First-principles data

When AbC CbA-stacked bilayer MgCl2 with antiparallel layer orientation (bottom-up stacking notation, uppercase anions) is calculated with r²SCAN+rVV10 (remark: not checked against measurements), the energy relative to AbC AcB stacking is 45.50 meV per unit cell and the interlayer spacing between the facing atomic planes is 3.672 Å.
We ran rev-vdW-DF2 on a bilayer of BiTeCl (Te-Bi-Cl from the bottom) midway between AbC AcB and AbC BaC stacking (sites lettered from the bottom, anions in capitals) (remark: not checked against measurements; sensitive to the choice of valence shells) and found that its energy relative to AbC AcB stacking is 18.15 meV per unit cell and its interlayer spacing between the facing atomic planes is 3.151 Å.
We ran rev-vdW-DF2 on PtSSe (Se-Pt-S upward) on PtSe2, AbC BaC stacked heterobilayer (anion positions in capital letters, lowest plane first, strained to remove the lattice mismatch) (remark: not checked against measurements; sensitive to the choice of valence shells) and found that its energy relative to AbC AcB stacking is -2.26 meV per unit cell and its interlayer spacing between the facing atomic planes is 2.864 Å.